[HSE06] SrIn(BO3)2 [R-3]: sizes of the largest moments within atomic spheres (O) = 0.12 μB
[r2SCAN+U] Ba2Ac2Fe4O11 [Cmmm]: formation energy = -2.63 eV per atom
[r²SCAN] BaMgSn [P6_3/mmc]: mean Bader basin volume (Ba) = 32.2 Å³, mean Bader basin volume (Mg) = 12.1 Å³, mean Bader basin volume (Sn) = 62.1 Å³
[r²SCAN] antiperovskite Co3SnC: wavelength (dip in reflectance) = 430 nm, reflectance (dip in reflectance) = 35 %